According to r2SCAN+U, MnNbO4 in Pm has an energy above hull of 70 meV/atom and a density of 4.98 g/cm³. In the lab, MnNbO4 (rutile, P42/mnm) shows a density of 5.02 g/cm³ (293 K, pycnometry). According to r2SCAN with spin–orbit coupling, ordered CsCd$_{0.5}$Zn$_{0.5}$P in Ibam has a valence spin splitting of 0.00 meV, a valence spin splitting coefficient α of 0.00 eV Å, a conduction spin splitting of 0.00 meV and a conduction spin splitting coefficient α of 0.00 eV Å. At the r²SCAN level, ScMgNiRh in P4mm shows a width of hyperbolic range of 0.00 eV and a mean interband ε2 from 800 to 2500 nm of 59. According to r²SCAN, Y3RhPt2ZnSn2 in Amm2 has a mean interband ε2 from 800 to 2500 nm of 23. According to r²SCAN, Hf$_5$TiN$_5$ in C2/m has a shear modulus of 139 GPa, a Young's modulus of 351 GPa, a Poisson ratio of 0.26, a density of 12.4 g/cm³, a hydrostatic bulk modulus of 247 GPa and a universal anisotropy index of 0.03. At the r2SCAN+rVV10 level, Sr2LaSnSe5 in Cmc21 shows a states at the Fermi level per eV per atom of its element (Sr 4d) of 0.042, a states at the Fermi level per eV per atom of its element (La 5d) of 0.097, a states at the Fermi level per eV per atom of its element (La 4f) of 0.017, a states at the Fermi level per eV per atom of its element (Sn 5s) of 0.64, a states at the Fermi level per eV per atom of its element (Sn 5p) of 0.085 and a states at the Fermi level per eV per atom of its element (Se 4p) of 0.21. At the r2SCAN+rVV10 level, C4H6N7NaO2 in P21/c shows a bulk modulus of 23 GPa. According to r²SCAN, MgTi$_2$MnIr$_2$Ga$_2$ in P$\bar{4}$m2 has a largest spin moment within a sphere of 3.81 μB. According to r²SCAN, Sc$_6$GeTe$_2$ in Pnma has an energy of formation of -0.9 eV/atom. At the r2SCAN+rVV10 level, GaSbS in Cmc21 shows a unscreened plasma energy of free electrons of 5.19 eV, a least unscreened plasma energy over polarisations of 0.49 eV, a lowest plasmon of 2.97 eV, an interband onset of 0.42 eV, a width of clear window above plasmon of 0.00 eV and a sunlight absorbed by an opaque piece of 43 %. According to r²SCAN, Sr$_2$Rh$_4$PdSb$_3$ in P$\bar{4}$m2 has a mean Bader charge (Sr) of 1.41 e, a mean Bader charge (Rh) of -0.66 e, a mean Bader charge (Pd) of -0.37 e and a mean Bader charge (Sb) of 0.07 e. According to r2SCAN+rVV10, HgAl2Te3Se in P1 has an energy of formation of -0.5 eV/atom.